{"compound": "Ru2CoCu2Al5", "space_group": "P4mm", "system": "neutral Co-on-Cu antisite (next to 8 Al, 5 Cu and 1 Ru), 40-atom cell", "method": "r²SCAN+rVV10", "remark": "doubtful", "total spin moment per cell [μ_B]": 3.133, "largest local spin magnetic moment μ_spin [μ_B]": 1.097}
{"compound": "CoS2Cl2", "space_group": "C2/m", "system": "point defect N_S (3-fold site), 1 of 12 replaced", "method": "DFT-r2SCAN", "total spin moment per cell [μ_B]": 0.999, "largest local spin magnetic moment μ_spin [μ_B]": 0.258}
{"compound": "ZrFe3Ge2", "space_group": "P6_3/mmc", "system": "point defect V_Fe^0 (14-fold site), supercell of 36 atoms", "method": "DFT-PBEsol", "remark": "doubtful", "total spin moment per cell [μ_B]": 22.27}
{"compound": "VZn7", "space_group": "Fm-3m", "system": "neutral Zn-on-V antisite, 32-atom cell", "method": "DFT-PBEsol", "remark": "doubtful", "total spin moment per cell [μ_B]": 2.144}
{"compound": "ordered Sn0.125Ge0.875Se0.875Te0.125", "space_group": "Pmm2", "system": "point defect V_Se^0 (site 3 of 5), supercell of 32 atoms", "method": "DFT-r2SCAN", "total spin moment per cell [μ_B]": 0.000, "largest local spin magnetic moment μ_spin [μ_B]": 0.000}
{"compound": "In3GaSe4", "space_group": "P-6m2", "system": "P substituting for Se (site 1 of 4), 1 in 24", "method": "vdW-DF2", "remark": "doubtful", "total spin moment per cell [μ_B]": 0.131, "largest local spin magnetic moment μ_spin [μ_B]": 0.025}
{"compound": "V4HfTiO10", "space_group": "Amm2", "system": "S substituting for O (next to 1 Hf and 2 V), 1 in 30", "method": "DFT-r2SCAN", "total spin moment per cell [μ_B]": 24, "largest local spin magnetic moment μ_spin [μ_B]": 1.632}
{"compound": "Ba2LaTaO6", "space_group": "R-3", "system": "point defect N_O, 1 of 18 replaced", "method": "DFT-r2SCAN", "total spin moment per cell [μ_B]": 1, "largest local spin magnetic moment μ_spin [μ_B]": 0.689}
{"compound": "ordered Mg0.2Cd0.8S", "space_group": "Cm", "system": "point defect Cl_S (site 2 of 5), 1 of 15 replaced", "method": "DFT-PBEsol", "remark": "doubtful: the moment doesn't fit the electron count, so bands are partly filled on this k-mesh", "total spin moment per cell [μ_B]": 0.501, "largest local spin magnetic moment μ_spin [μ_B]": 0.017}
{"compound": "SnGe2Si5", "space_group": "P-42m", "system": "Bi substituting for Sn, 1 in 4", "method": "DFT-PBEsol", "remark": "doubtful: two programs disagree under PBEsol", "total spin moment per cell [μ_B]": 0.002}
{"compound": "WMo2VTe8", "space_group": "P-6m2", "system": "point defect H_i^0, supercell of 36 atoms", "method": "rVV10", "remark": "doubtful: the moment doesn't fit the electron count, so bands are partly filled on this k-mesh", "total spin moment per cell [μ_B]": 1.707, "largest local spin magnetic moment μ_spin [μ_B]": 0.473}
{"compound": "NiRhF6", "space_group": "R-3", "system": "point defect F_i^0, supercell of 32 atoms", "method": "r²SCAN+rVV10", "total spin moment per cell [μ_B]": 11, "largest local spin magnetic moment μ_spin [μ_B]": 1.801}
{"compound": "KZnB3O6", "space_group": "P-1", "system": "point defect Bi_Zn, 1 of 4 replaced", "method": "DFT-PBEsol", "total spin moment per cell [μ_B]": 1}
{"compound": "silicon(IV) oxide (SiO2)", "space_group": "Ama2", "system": "point defect N_O (site 3 of 3), 1 of 24 replaced", "method": "DFT-r2SCAN", "total spin moment per cell [μ_B]": 1, "largest local spin magnetic moment μ_spin [μ_B]": 0.612}
{"compound": "Na3VF6", "space_group": "P21/c", "system": "Mg substituting for V, 1 in 4", "method": "DFT-PBEsol", "total spin moment per cell [μ_B]": 5, "largest local spin magnetic moment μ_spin [μ_B]": 1.370}
{"compound": "MgAgCl3", "space_group": "P2_1/m", "system": "point defect V_Ag^0, supercell of 40 atoms", "method": "DFT-r2SCAN", "remark": "doubtful", "total spin moment per cell [μ_B]": 1}
{"compound": "Na2NiSnO4", "space_group": "P2/m", "system": "point defect V_Na^0 (site 2 of 2), supercell of 32 atoms", "method": "DFT-r2SCAN", "total spin moment per cell [μ_B]": 7, "largest local spin magnetic moment μ_spin [μ_B]": 1.613}
{"compound": "Cu2HgSnTe4", "space_group": "I-42m", "system": "Co substituting for Hg, 1 in 4", "method": "DFT-PBEsol", "remark": "doubtful: the moment doesn't fit the electron count, so bands are partly filled on this k-mesh", "total spin moment per cell [μ_B]": 1.5, "largest local spin magnetic moment μ_spin [μ_B]": 1.072}
{"compound": "RbICl", "space_group": "P-1", "system": "Ba substituting for Rb, 1 in 10", "method": "BEEF-vdW", "total spin moment per cell [μ_B]": 1.003, "largest local spin magnetic moment μ_spin [μ_B]": 0.320}
{"compound": "FePd2Ni5", "space_group": "Pbam", "system": "point defect V_Fe^0, supercell of 32 atoms", "method": "DFT-PBEsol", "remark": "doubtful", "total spin moment per cell [μ_B]": 24.53}
{"compound": "CaTl2O4", "space_group": "Cmcm", "system": "point defect V_Tl^0, supercell of 42 atoms", "method": "DFT-PBEsol", "total spin moment per cell [μ_B]": 0.930, "largest local spin magnetic moment μ_spin [μ_B]": 0.348}
{"compound": "PH4I", "space_group": "P4/nmm", "system": "Mo substituting for P, 1 in 8", "method": "PBEsol+SOC", "total spin moment per cell [μ_B]": 0.999, "largest local spin magnetic moment μ_spin [μ_B]": 0.888, "largest absolute orbital contribution to an atom's magnetic moment [μ_B]": 0.022}
{"compound": "Mg3Cd2HgTe6", "space_group": "P3m1", "system": "point defect Li_Hg, 1 of 4 replaced", "method": "r²SCAN+D4", "remark": "doubtful: the moment doesn't fit the electron count, so bands are partly filled on this k-mesh", "total spin moment per cell [μ_B]": 0.552, "largest local spin magnetic moment μ_spin [μ_B]": 0.086}
{"compound": "MgFeF4", "space_group": "C2/c", "system": "point defect Cl_F (next to 1 Fe and 2 Mg), 1 of 16 replaced", "method": "PBEsol+SOC", "total spin moment per cell [μ_B]": 15.99, "largest local spin magnetic moment μ_spin [μ_B]": 3.662, "largest absolute orbital contribution to an atom's magnetic moment [μ_B]": 0.118}
{"compound": "CaAlB3O7", "space_group": "Cmme", "system": "point defect V_Ca^0, supercell of 48 atoms", "method": "DFT-r2SCAN", "total spin moment per cell [μ_B]": 2, "largest local spin magnetic moment μ_spin [μ_B]": 0.188}
{"compound": "Cd5Zn3Se2Te6", "space_group": "R3m", "system": "neutral Cd vacancy (site 4 of 5), 48-atom cell", "method": "DFT-PBEsol", "remark": "doubtful: the moment doesn't fit the electron count, so bands are partly filled on this k-mesh", "total spin moment per cell [μ_B]": 0.732, "largest local spin magnetic moment μ_spin [μ_B]": 0.070}
{"compound": "AuAsS4", "space_group": "P-1", "system": "point defect V_Au^0 (site 1 of 2), supercell of 36 atoms", "method": "r²SCAN+D3(BJ)", "total spin moment per cell [μ_B]": 1, "largest local spin magnetic moment μ_spin [μ_B]": 0.231}
{"compound": "MgBi2O6", "space_group": "P42/mnm", "system": "Re substituting for Bi, 1 in 8", "method": "GAM", "total spin moment per cell [μ_B]": 0.087, "largest local spin magnetic moment μ_spin [μ_B]": 0.023}
{"compound": "vanadyl molybdate (VMoO5)", "space_group": "P4/n", "system": "point defect Sb_V, 1 of 4 replaced", "method": "DFT-r2SCAN", "total spin moment per cell [μ_B]": 2, "largest local spin magnetic moment μ_spin [μ_B]": 0.638}
{"compound": "Li2Cu2TeO6", "space_group": "C2/m", "system": "point defect Cu_Li^0, supercell of 33 atoms", "method": "r²SCAN+D3(BJ)-ATM", "total spin moment per cell [μ_B]": 0.000, "largest local spin magnetic moment μ_spin [μ_B]": 0.651}
{"compound": "Zn2SnSiN4", "space_group": "I-4", "system": "Fe substituting for Sn, 1 in 5", "method": "DFT-PBEsol", "total spin moment per cell [μ_B]": 4, "largest local spin magnetic moment μ_spin [μ_B]": 2.930}
{"compound": "beta-dialuminium titanium pentaoxide", "space_group": "Cmcm", "system": "point defect Ni_Al, 1 of 12 replaced", "method": "r²SCAN+rVV10", "total spin moment per cell [μ_B]": 3, "largest local spin magnetic moment μ_spin [μ_B]": 2.007}